* amorphous In-Ga-Zn oxide (In:Ga:Zn = 10:1:1), defect-free: r2SCAN (remark: such values missed their lab check; a learned potential made the glass) mean size of the quadrupole coupling C_Q of ⁶⁷Zn (highest of 4 quenched samples) 26.0 MHz, scatter (1σ) of the mean size of the quadrupole coupling C_Q of ⁶⁷Zn (over 4 quenched samples) 4.4 MHz, mean size of the quadrupole coupling C_Q of ⁷¹Ga (mean over 4 quenched samples) 13.8 MHz, mean size of the quadrupole coupling C_Q of ⁷¹Ga (lowest of 4 quenched samples) 11.9 MHz, mean size of the quadrupole coupling C_Q of ⁷¹Ga (highest of 4 quenched samples) 17.0 MHz, scatter (1σ) of the mean size of the quadrupole coupling C_Q of ⁷¹Ga (over 4 quenched samples) 2.3 MHz
* non-crystalline In–Ga–Zn oxide with [In]:[Ga]:[Zn] = 1:1:4, 48 Zn atoms, quenched sample no. 2, free of defects: r2SCAN (remark: such values missed their lab check; a learned potential made the glass) mean size of the quadrupole coupling C_Q of ⁶⁷Zn (over all) 20.5 MHz, mean size of the quadrupole coupling C_Q of ⁶⁷Zn (over the 42 bonded to 4 O) 21.1 MHz, mean size of the quadrupole coupling C_Q of ⁶⁷Zn (over the 6 bonded to 5 O) 15.9 MHz
* non-crystalline In–Ga–Zn oxide with [In]:[Ga]:[Zn] = 1:3:6, 42 Zn atoms, quenched sample no. 4, free of defects: HSE06 on r2SCAN geometries (remark: such values missed their lab check; a learned potential made the glass) mean size of the quadrupole coupling C_Q of ⁶⁷Zn (over all) 23.4 MHz, mean size of the quadrupole coupling C_Q of ⁶⁷Zn (over the 33 bonded to 4 O) 23.4 MHz, mean size of the quadrupole coupling C_Q of ⁶⁷Zn (over the 7 bonded to 5 O) 19.3 MHz
* non-crystalline In–Ga–Zn oxide with [In]:[Ga]:[Zn] = 1:4:1, 12 Zn atoms, quenched sample no. 1, free of defects: r2SCAN with semicore states (remark: such values missed their lab check; a learned potential made the glass) mean size of the quadrupole coupling C_Q of ⁶⁷Zn (over all) 23.8 MHz, mean size of the quadrupole coupling C_Q of ⁶⁷Zn (over the 9 bonded to 4 O) 26.5 MHz, mean size of the quadrupole coupling C_Q of ⁶⁷Zn (over the 3 bonded to 5 O) 15.6 MHz
* non-crystalline In–Ga–Zn oxide with [In]:[Ga]:[Zn] = 3:1:2, free of defects: r2SCAN with semicore states (remark: such values missed their lab check; a learned potential made the glass) mean size of the quadrupole coupling C_Q of ⁶⁷Zn (highest of 7 quenched samples) 24.9 MHz, scatter (1σ) of the mean size of the quadrupole coupling C_Q of ⁶⁷Zn (over 7 quenched samples) 2.0 MHz, mean size of the quadrupole coupling C_Q of ⁷¹Ga (mean over 7 quenched samples) 16.8 MHz, mean size of the quadrupole coupling C_Q of ⁷¹Ga (lowest of 7 quenched samples) 13.8 MHz, mean size of the quadrupole coupling C_Q of ⁷¹Ga (highest of 7 quenched samples) 19.3 MHz, scatter (1σ) of the mean size of the quadrupole coupling C_Q of ⁷¹Ga (over 7 quenched samples) 2.0 MHz
* non-crystalline In–Ga–Zn oxide with [In]:[Ga]:[Zn] = 2:2:1, 14 Zn atoms, quenched sample no. 6, free of defects: HSE06 on r2SCAN geometries (remark: such values missed their lab check; a learned potential made the glass) mean size of the quadrupole coupling C_Q of ⁶⁷Zn (over all) 21.0 MHz, mean size of the quadrupole coupling C_Q of ⁶⁷Zn (over the 8 bonded to 4 O) 20.5 MHz, mean size of the quadrupole coupling C_Q of ⁶⁷Zn (over the 5 bonded to 5 O) 22.8 MHz
* amorphous In-Ga-Zn oxide (In:Ga:Zn = 5:1:6), 36 Zn atoms, defect-free, quenched sample 2: r2SCAN with semicore states (remark: such values missed their lab check; a learned potential made the glass) mean size of the quadrupole coupling C_Q of ⁶⁷Zn (over all) 21.5 MHz, mean size of the quadrupole coupling C_Q of ⁶⁷Zn (over the 29 bonded to 4 O) 22.3 MHz, mean size of the quadrupole coupling C_Q of ⁶⁷Zn (over the 7 bonded to 5 O) 18.0 MHz
* low-density amorphous structure of InGaZnO4 at 5.24 grams per cubic centimetre, 24 Zn atoms, quenched sample no. 8, free of defects: r2SCAN with semicore states (remark: such values missed their lab check; a learned potential made the glass) mean size of the quadrupole coupling C_Q of ⁶⁷Zn (over all) 27.1 MHz, mean size of the quadrupole coupling C_Q of ⁶⁷Zn (over the 22 bonded to 4 O) 24.5 MHz
* amorphous In-Ga-Zn oxide (In:Ga:Zn = 2:1:3), 36 Zn atoms, defect-free, quenched sample 2: r2SCAN with semicore states (remark: such values missed their lab check; a learned potential made the glass) mean size of the quadrupole coupling C_Q of ⁶⁷Zn (over all) 20.2 MHz, mean size of the quadrupole coupling C_Q of ⁶⁷Zn (over the 26 bonded to 4 O) 20.3 MHz, mean size of the quadrupole coupling C_Q of ⁶⁷Zn (over the 9 bonded to 5 O) 19.9 MHz
* In-Zn-O in the amorphous phase (In:Zn at. ratio 1:1), 36 Zn atoms, quenched sample no. 3, free of defects: r2SCAN with semicore states (remark: such values missed their lab check; a learned potential made the glass) mean size of the quadrupole coupling C_Q of ⁶⁷Zn (over all) 19.6 MHz, mean size of the quadrupole coupling C_Q of ⁶⁷Zn (over the 26 bonded to 4 O) 21.0 MHz, mean size of the quadrupole coupling C_Q of ⁶⁷Zn (over the 10 bonded to 5 O) 15.9 MHz
* non-crystalline In–Ga–Zn oxide with [In]:[Ga]:[Zn] = 2:3:1, 12 Zn atoms, quenched sample no. 2, free of defects: HSE06 on r2SCAN geometries (remark: such values missed their lab check; a learned potential made the glass) mean size of the quadrupole coupling C_Q of ⁶⁷Zn (over all) 22.3 MHz, mean size of the quadrupole coupling C_Q of ⁶⁷Zn (over the 9 bonded to 4 O) 21.0 MHz, mean size of the quadrupole coupling C_Q of ⁶⁷Zn (over the 3 bonded to 5 O) 26.4 MHz
* amorphous In-Ga-Zn oxide (In:Ga:Zn = 2:1:1), defect-free: r2SCAN with semicore states (remark: such values missed their lab check; a learned potential made the glass) mean size of the quadrupole coupling C_Q of ⁶⁷Zn (highest of 7 quenched samples) 26.7 MHz, scatter (1σ) of the mean size of the quadrupole coupling C_Q of ⁶⁷Zn (over 7 quenched samples) 2.4 MHz, mean size of the quadrupole coupling C_Q of ⁷¹Ga (mean over 7 quenched samples) 17.3 MHz, mean size of the quadrupole coupling C_Q of ⁷¹Ga (lowest of 7 quenched samples) 15.2 MHz, mean size of the quadrupole coupling C_Q of ⁷¹Ga (highest of 7 quenched samples) 18.7 MHz, scatter (1σ) of the mean size of the quadrupole coupling C_Q of ⁷¹Ga (over 7 quenched samples) 1.2 MHz
* non-crystalline In–Ga–Zn oxide with [In]:[Ga]:[Zn] = 1:1:2, 36 Zn atoms, quenched sample no. 2, free of defects: r2SCAN with semicore states (remark: such values missed their lab check; a learned potential made the glass) mean size of the quadrupole coupling C_Q of ⁶⁷Zn (over all) 24.5 MHz, mean size of the quadrupole coupling C_Q of ⁶⁷Zn (over the 29 bonded to 4 O) 24.3 MHz, mean size of the quadrupole coupling C_Q of ⁶⁷Zn (over the 5 bonded to 5 O) 17.3 MHz
* Ga-Zn-O in the amorphous phase (Ga:Zn at. ratio 1:2), 48 Zn atoms, quenched sample no. 1, free of defects: LAK on r2SCAN geometries (remark: such values missed their lab check; a learned potential made the glass) mean size of the quadrupole coupling C_Q of ⁶⁷Zn (over all) 21.9 MHz, mean size of the quadrupole coupling C_Q of ⁶⁷Zn (over the 41 bonded to 4 O) 21.4 MHz, mean size of the quadrupole coupling C_Q of ⁶⁷Zn (over the 6 bonded to 5 O) 19.8 MHz
* non-crystalline In–Ga–Zn oxide with [In]:[Ga]:[Zn] = 1:2:1, 18 Zn atoms, quenched sample no. 3, free of defects: LAK on r2SCAN geometries (remark: such values missed their lab check; a learned potential made the glass) mean size of the quadrupole coupling C_Q of ⁶⁷Zn (over all) 22.9 MHz, mean size of the quadrupole coupling C_Q of ⁶⁷Zn (over the 11 bonded to 4 O) 22.3 MHz, mean size of the quadrupole coupling C_Q of ⁶⁷Zn (over the 6 bonded to 5 O) 19.3 MHz
* Ga-Zn-O in the amorphous phase (Ga:Zn at. ratio 2:1), 24 Zn atoms, quenched sample no. 2, free of defects: LAK on r2SCAN geometries (remark: such values missed their lab check; a learned potential made the glass) mean size of the quadrupole coupling C_Q of ⁶⁷Zn (over all) 25.6 MHz, mean size of the quadrupole coupling C_Q of ⁶⁷Zn (over the 18 bonded to 4 O) 24.8 MHz, mean size of the quadrupole coupling C_Q of ⁶⁷Zn (over the 5 bonded to 5 O) 21.2 MHz
* non-crystalline In–Ga–Zn oxide with [In]:[Ga]:[Zn] = 2:1:2, free of defects: LAK on r2SCAN geometries (remark: such values missed their lab check; a learned potential made the glass) mean size of the quadrupole coupling C_Q of ⁶⁷Zn (highest of 4 quenched samples) 24.4 MHz, scatter (1σ) of the mean size of the quadrupole coupling C_Q of ⁶⁷Zn (over 4 quenched samples) 1.9 MHz, mean size of the quadrupole coupling C_Q of ⁷¹Ga (mean over 4 quenched samples) 16.2 MHz, mean size of the quadrupole coupling C_Q of ⁷¹Ga (lowest of 4 quenched samples) 15.6 MHz, mean size of the quadrupole coupling C_Q of ⁷¹Ga (highest of 4 quenched samples) 17.3 MHz, scatter (1σ) of the mean size of the quadrupole coupling C_Q of ⁷¹Ga (over 4 quenched samples) 0.8 MHz
* non-crystalline In–Ga–Zn oxide with [In]:[Ga]:[Zn] = 5:1:3, 24 Zn atoms, quenched sample no. 1, free of defects: HSE06 on r2SCAN geometries (remark: such values missed their lab check; a learned potential made the glass) mean size of the quadrupole coupling C_Q of ⁶⁷Zn (over all) 21.8 MHz, mean size of the quadrupole coupling C_Q of ⁶⁷Zn (over the 17 bonded to 4 O) 21.5 MHz, mean size of the quadrupole coupling C_Q of ⁶⁷Zn (over the 5 bonded to 5 O) 19.3 MHz
* non-crystalline In–Ga–Zn oxide with [In]:[Ga]:[Zn] = 3:2:1, 12 Zn atoms, quenched sample no. 1, free of defects: HSE06 on r2SCAN geometries (remark: such values missed their lab check; a learned potential made the glass) mean size of the quadrupole coupling C_Q of ⁶⁷Zn (over all) 21.8 MHz, mean size of the quadrupole coupling C_Q of ⁶⁷Zn (over the 8 bonded to 4 O) 23.5 MHz, mean size of the quadrupole coupling C_Q of ⁶⁷Zn (over the 4 bonded to 5 O) 18.3 MHz
* non-crystalline In–Ga–Zn oxide with [In]:[Ga]:[Zn] = 4:2:3, 24 Zn atoms, quenched sample no. 2, free of defects: HSE06 on r2SCAN geometries (remark: such values missed their lab check; a learned potential made the glass) mean size of the quadrupole coupling C_Q of ⁶⁷Zn (over all) 20.3 MHz, mean size of the quadrupole coupling C_Q of ⁶⁷Zn (over the 18 bonded to 4 O) 22.7 MHz, mean size of the quadrupole coupling C_Q of ⁶⁷Zn (over the 6 bonded to 5 O) 13.0 MHz
* In-Zn-O in the amorphous phase (In:Zn at. ratio 1:3), 54 Zn atoms, quenched sample no. 3, free of defects: r2SCAN (remark: such values missed their lab check; a learned potential made the glass) mean size of the quadrupole coupling C_Q of ⁶⁷Zn (over all) 21.1 MHz, mean size of the quadrupole coupling C_Q of ⁶⁷Zn (over the 41 bonded to 4 O) 21.3 MHz, mean size of the quadrupole coupling C_Q of ⁶⁷Zn (over the 11 bonded to 5 O) 15.5 MHz
* amorphous Ga-Zn oxide (Ga:Zn = 5:1), 12 Zn atoms, defect-free, quenched sample 1: r2SCAN with semicore states (remark: such values missed their lab check; a learned potential made the glass) mean size of the quadrupole coupling C_Q of ⁶⁷Zn (over all) 22.2 MHz, mean size of the quadrupole coupling C_Q of ⁶⁷Zn (over the 7 bonded to 4 O) 24.5 MHz, mean size of the quadrupole coupling C_Q of ⁶⁷Zn (over the 5 bonded to 5 O) 18.9 MHz